Simulation summary

| crystal | system | functional | remark | formation energy (against CH4(g) and H2(g)) [eV] | change in adsorption energy from the clean surface (positive if weaker) [eV] |
|---|---|---|---|---|---|
| CCHC on Ru(0001) with 3.9 preadsorbed O atoms per nm² | 1.02 nm² cell | RPBE//rev-vdW-DF2 | the same calculation in rev-vdW-DF2 missed its lab check on clean surfaces | 4.93 | 0.62 |